DFT results

1T-TaTe2 (P-3m1), sheet, 1 layer by HSE06+D3(BJ) -> work function 4.47 eV
Co2NiAl5(100) surface (#107), 9.9 Å film by DFT-r2SCAN -> average nearest-neighbor distance 2.433 Å, extent of the slab's atomic coordinates along the surface normal 8.557 Å, shortest nearest-neighbor distance 2.332 Å